Ir7 Zr1 in Fm-3m, neutral H interstitial, 32-atom host supercell | GGA-PBEsol | DOS within ~0.4 eV of EF 0.705 states/eV per atom
Ag3 Au1 Ba1 Mg6 in P-6m2 | r²SCAN | DOS within ~0.4 eV of EF 0.505 states/eV per atom | BaMg6Ag4–BaMg6Au4 mixing energy (P-6m2 endmembers as reference) -15.31 meV per atom
Ba1 P2 Zr1 in R-3m | LDA (remark: doubtful: the average over energy may be far from the value at the Fermi level itself, and can even change the other way) | DOS within ~0.4 eV of EF 0.243 states/eV per atom
Al1 Ru4 Ta1 Ti2 in R3m, Ta-site Nb, 1 out of 4 | HSE03 | DOS within ~0.4 eV of EF 0.074 states/eV per atom
TiS2, Ta substituting for Ti in a sheet, 25% Ta | GGA-PBEsol | DOS within ~0.4 eV of EF 0.382 states/eV per atom
Cu2 Ge1 Hg1 Se2 Te2 in C2, Hg-site In, 1 out of 4 | vdW-DF3-opt2 | DOS within ~0.4 eV of EF 0.194 states/eV per atom
Ni3 Si2 Y1 in P63/mmc | vdW-DF3-opt1 | DOS within ~0.4 eV of EF 0.582 states/eV per atom
Ta3B4 in Immm, Al substituting for B (9-fold site), 1 in 20 | v2-sregTM | DOS within ~0.4 eV of EF 0.282 states/eV per atom
dinickel boride in I4/mcm, Ni-site Ge, 1 out of 16 | LDA | DOS within ~0.4 eV of EF 0.529 states/eV per atom
O1 Pd1 Sc3 in Cmcm, neutral Sc-site vacancy (15-fold site), 30-atom host supercell | HSE | DOS within ~0.4 eV of EF 0.568 states/eV per atom
Zr6CN in P-31c | r²SCAN+SOC | DOS within ~0.4 eV of EF 0.816 states/eV per atom
Ag1 Al1 Cu3 Ti1 in Amm2 | r²SCAN | DOS within ~0.4 eV of EF 0.324 states/eV per atom | TiCu4Al–TiAg4Al mixing energy (Cmmm endmembers as reference) 47.94 meV per atom